Calculated properties

Q: What does LDA on r²SCAN+rVV10 geometries give for a free-standing (-111) film of 6 cation layers cut from monoclinic (P21/c) ZrO2 (bare, doped with 1 Mg for Zr and 1 O vacancy per 44 Å² cell, dopants in the second cation layer) (remark: not checked against measurements; includes a move of the O vacancy to the surface)?
A: The solution energy of magnesium for host + rock-salt MgO → Mg-doped host + monoclinic ZrO2 is 1.270 eV per Mg and the Δ(E_vac,near − E_vac,far) on doping (faces near to and far from the dopants) is -0.61 eV.